{"formula": "Cd3Ag5Zn8", "sg": "Pm-3m", "xc": "PET-OMat-S (machine-learned potential)", "elastic constant C11 [GPa]": 73.83, "elastic constant C12 [GPa]": 75.01, "elastic constant C44 [GPa]": 38.89, "highest zone-centre vibration of the computed cell [cm⁻¹]": 168.6}
{"formula": "CoFe", "sg": "Cmmm", "case": "(010) facet, 8.0 Å film", "xc": "PET-OMat-S (machine-learned potential)", "surface energy [J/m²]": 2.3}
{"formula": "NiFe", "sg": "C2/m", "case": "(001) surface, 8.5 Å film", "xc": "vdW-DF-C09", "density of states within about 0.2 eV of the Fermi level [states/eV per atom]": 0.896, "spin polarisation near the Fermi level [%]": -61.06, "largest spin moment on one atom [μB]": 2.950}
{"formula": "TiWGe2Si2", "sg": "F222", "xc": "DFT (LDA)", "density of states within about 0.2 eV of the Fermi level [states/eV per atom]": 0.400}